[rev-vdW-DF2//r2SCAN+rVV10] clean TiSi2(001) with the C54 structure, reaction [C5H4N]* + HfCl4 → Cl* + [C5H4N]HfCl3* at a full inhibitor layer of pyridine (bound by pyridine → C5H4N* + H*; 3.8 per nm²), less one molecule per cell,, 1.57 nm² of surface per supercell (remark: not checked against measurements; the slab has a lower form; the top may be a constrained point on the way into the layer): apparent barrier (transition state vs. separated reactants) = 0.02 eV
[r2SCAN+rVV10] bare W(110) slab, reaction MoCp2H2 → MoH(C5H5)2* + H* (MoCp2H2 = bis(cyclopentadienyl)dihydridomolybdenum) at a full inhibitor layer of butanethiol (bound by BuSH → C4H9* + S* + ½ H2; 2.7 per nm²), less one molecule per cell,, 1.48 nm² of surface per supercell (remark: not checked against measurements; the inhibitors move aside, over an unknown barrier): apparent barrier (transition state vs. separated reactants) = -2.25 eV, activation barrier from the adsorbed state = 0.46 eV, E_TS(inhibited) − E_TS(uninhibited), each at its best site = 2.81 eV, adsorbed-product state energy with respect to the isolated reactants = -3.11 eV
[ωB97M-V//r2SCAN+rVV10] amorphous Al2O3 surface with an OH density of 7.2 nm⁻², reaction Mo(CO)6 → Mo(CO)5* + CO at a full inhibitor layer of benzenethiol (bound by PhSH + OH* → C6H5S* + H2O; 2.7 per nm²), less one molecule per cell,, 1.11 nm² of surface per supercell (remark: not checked against measurements; one patch of a glass that a learned potential made; the slab has a lower form): apparent barrier (transition state vs. separated reactants) = 0.79 eV, activation barrier from the adsorbed state = 1.51 eV, adsorbed-product state energy with respect to the isolated reactants = 0.42 eV, reaction energy from the separated reactants to the separated products = 0.44 eV
[ωB97M-V//r2SCAN+rVV10] amorphous HfO2 surface with an OH density of 6.7 nm⁻², reaction O-H* + Hf(MeCp)2Me(OMe) → O-Hf(MeCp)2(OMe)* + CH4 (Hf(MeCp)2Me(OMe) = methoxo(methyl)bis(methylcyclopentadienyl)hafnium) at a full inhibitor layer of acetylacetone (enol) (bound by Hacac + OH* → C5H7O2* + H2O; 3.3 per nm²), less one molecule per cell,, 1.19 nm² of surface per supercell (remark: not checked against measurements; an unconfirmed saddle; one patch of a glass that a learned potential made): apparent barrier (transition state vs. separated reactants) = 1.20 eV, activation barrier from the adsorbed state = 2.18 eV, E_TS(inhibited) − E_TS(uninhibited), each at its best site = 1.69 eV
[optB88-vdW//r2SCAN+rVV10] bare Ru(0001) slab, reaction Hf(NMe2)4 → C8H23HfN4* + H* (by C-H scission; Hf(NMe2)4 = tetrakis(dimethylamido)hafnium) at a full inhibitor layer of ethanol (bound by EtOH → C2H5O* + ½ H2; 5.7 per nm²), 1.57 nm² of surface per supercell (remark: not checked against measurements; the inhibitors move aside, over an unknown barrier): apparent barrier (transition state vs. separated reactants) = 0.98 eV, activation barrier from the adsorbed state = 1.80 eV, E_TS(inhibited) − E_TS(uninhibited), each at its best site = 3.70 eV, adsorbed-product state energy with respect to the isolated reactants = 0.56 eV
[rev-vdW-DF2//r2SCAN+rVV10] bare Mo(110), reaction MoOCl4 → MoCl4* + O* at a full inhibitor layer of butylphosphonic acid (bound by BuPO3H2 → PC4H10O3* + ½ H2; 5.9 per nm²), 1.54 nm² cell (remark: not checked against measurements; its electronic state is in doubt; other bonds change too; the inhibitors move aside, over an unknown barrier; the top may be a constrained point on the way into the layer): apparent barrier (transition state vs. separated reactants) = 7.05 eV, E_TS(inhibited) − E_TS(uninhibited), each at its best site = 12.71 eV
[optB88-vdW//r2SCAN+rVV10] hydroxylated m-ZrO2(-111) with 4.5 bridging OH/nm², reaction [C6H6N]* + Ru(EtCp)2 → EtCp* + [C6H6N]Ru(EtCp)* (Ru(EtCp)2 = bis(ethylcyclopentadienyl)ruthenium) at a full inhibitor layer of aniline (bound by aniline + OH* → C6H6N* + H2O; 2.3 per nm²), 1.33 nm² of surface per supercell (remark: not checked against measurements; from a constrained structure, not a true saddle): apparent barrier (transition state vs. separated reactants) = 0.73 eV, activation barrier from the adsorbed state = 1.94 eV
[r2SCAN on r2SCAN+rVV10 geometries] amorphous SiBCN with 8% H (modelled as Si28B24N54C8H10), reaction Si-N + H2 → Si-H + H-N of one molecule with one Si-N bond, at one 1.75 Å bond picked as typical, with the attacked Si bonded to 4 N, and the leaving N to 1 B and 2 Si at angles of 109° and 129° to the bond (remark: barely checked against measurements; the glass is a bond-switching model; this glass's gap and easiest reactions may be those of defects; probably about 0.2 eV too low, to judge by coupled cluster on molecules; the attacked bond doesn't fully break): transition-state energy relative to the gas-phase molecule and pristine glass = 3.09 eV, E_TS − E(lowest state of the molecule beside the bond) = 2.64 eV
[r2SCAN on r2SCAN+rVV10 geometries] a-SiO2, reaction Si-O + HF → Si-F + H-O of one molecule with one Si-O bond, single site chosen for a low-energy product: bond length 1.65 Å, Si under attack with 4 O neighbors, departing O with 2 Si neighbors and a bond angle of 157° (remark: barely checked against measurements; a learned potential made the glass; probably about 0.2 eV too low, to judge by coupled cluster on molecules): transition-state energy relative to the gas-phase molecule and pristine glass = 0.74 eV, E_TS − E(lowest state of the molecule beside the bond) = 0.85 eV
[optB88-vdW//r2SCAN+rVV10] bare Cu(111), reaction Hf(OtBu)4 → Hf(OtBu)3* + OtBu* (Hf(OtBu)4 = tetrakis(tert-butoxo)hafnium) at a full inhibitor layer of ethanol (bound by EtOH → C2H5O* + ½ H2; 4.7 per nm²), 1.48 nm² cell (remark: not checked against measurements; the inhibitors move aside, over an unknown barrier): apparent barrier (transition state vs. separated reactants) = 2.06 eV, activation barrier from the adsorbed state = 3.30 eV, E_TS(inhibited) − E_TS(uninhibited), each at its best site = 2.82 eV, adsorbed-product state energy with respect to the isolated reactants = 1.92 eV
[r2SCAN+rVV10] NH2/NH-terminated amorphous Si3N4 (4.3 NH2/nm², 4.3 NH/nm²), reaction Ru(PhEt)(Et-chd) → Ru(PhEt)* + Et-chd (Ru(PhEt)(Et-chd) = (1-ethyl-1,4-cyclohexadiene)(ethylbenzene)ruthenium), 1.16 nm² of surface per supercell (remark: this method missed its lab check on barriers; a lower path may exist; an approximate top, which may be no true saddle; its edge-sharing tetrahedra may be unusually reactive; one patch of a glass that a learned potential made; the slab has a lower form): apparent barrier (transition state vs. separated reactants) = 1.08 eV
[optB88-vdW//r2SCAN+rVV10] bare Co(0001), reaction Ru(tmm)(CO)3 → Ru(tmm)(CO)2* + CO* (Ru(tmm)(CO)3 = tricarbonyl(trimethylenemethane)ruthenium) at a full inhibitor layer of aniline (bound by aniline → C6H6N* + ½ H2; 2.0 per nm²), less one molecule per cell,, 1.47 nm² cell (remark: not checked against measurements; from a constrained structure, not a true saddle): apparent barrier (transition state vs. separated reactants) = -3.29 eV, E_TS(inhibited) − E_TS(uninhibited), each at its best site = -1.07 eV
[rev-vdW-DF2 on r2SCAN+rVV10 geometries] amorphous silicon oxycarbide with 9% C and no H (modelled as Si42C10O64), reaction Si-O + H2O → Si-OH + H-O of one molecule with one Si-O bond, at one 1.67 Å bond picked for a low transition state, with the attacked Si bonded to 4 O, and the leaving O to 2 Si at an angle of 133° to the bond (remark: barely checked against measurements; the glass is a bond-switching model; probably about 0.2 eV too low, to judge by coupled cluster on molecules): transition-state energy relative to the gas-phase molecule and pristine glass = -0.03 eV
[RPBE//r2SCAN+rVV10] bare Pt(111) slab, reaction MoF6 → MoF5* + F*, 1.07 nm² of surface per supercell (remark: r2SCAN+rVV10 missed its lab check on barriers; a higher saddle may lie on the way; its electronic state is in doubt): apparent barrier (transition state vs. separated reactants) = 1.90 eV
[HSE06-D3(BJ)//r2SCAN+rVV10] amorphous TiO2 surface with an OH density of 4.1 nm⁻², reaction Ru(tmm)(CO)3 → Ru(tmm)(CO)2* + CO (Ru(tmm)(CO)3 = tricarbonyl(trimethylenemethane)ruthenium) at a full inhibitor layer of (dimethylamino)trimethylsilane (bound by SiMe3(NMe2) + H* → SiC3H9* + C2H7N; 3.4 per nm²), less one molecule per cell,, 1.46 nm² of surface per supercell (remark: not checked against measurements; one patch of a glass that a learned potential made): apparent barrier (transition state vs. separated reactants) = 1.20 eV, activation barrier from the adsorbed state = 1.87 eV, E_TS(inhibited) − E_TS(uninhibited), each at its best site = 0.40 eV, adsorbed-product state energy with respect to the isolated reactants = 0.61 eV, reaction energy from the separated reactants to the separated products = 0.83 eV
[optB88-vdW//r2SCAN+rVV10] native oxide of Co metal (wurtzite CoO(0001) model, 5.7 bridging OH groups per nm²), reaction C5H7O2* + H2O → Hacac + OH* at a full inhibitor layer of acetylacetone (enol) (bound by Hacac + OH* → C5H7O2* + H2O; 2.8 per nm²), 1.40 nm² of surface per supercell (remark: r2SCAN+rVV10 missed its lab check on layers' densities and losses; a higher saddle may lie on the way; a lower path may exist; the saddle may be that of another motion; this method nearly closes the oxide's gap): apparent barrier (transition state vs. separated reactants) = 0.50 eV